Simulation summary

We ran r²SCAN+rVV10 on a C interstitial (Cᵢ) in ordered Mg₀.₇₅Cd₀.₂₅Te (P4̄3m) (ordered alloy) (remark: the spin is unsure; a lower state may be missing) and found that its local moment on the C atom (charge +3, in its PAW sphere) is 0.44 μB, its local moment on the C atom (charge +1, in its PAW sphere) is 0.42 μB, its local moment on the C atom (charge 0, in its PAW sphere) is 0.64 μB and its local moment on the C atom (charge -1, in its PAW sphere) is 0.38 μB.
We ran r²SCAN on a C interstitial (Cᵢ) in ordered Ga₀.₂₅Al₀.₇₅P (P4̄3m) (ordered alloy) (remark: the spin is unsure; a lower state may be missing) and found that its local moment on the C atom (charge 0, in its PAW sphere) is 0.43 μB and its local moment on the C atom (charge -1, in its PAW sphere) is 0.10 μB.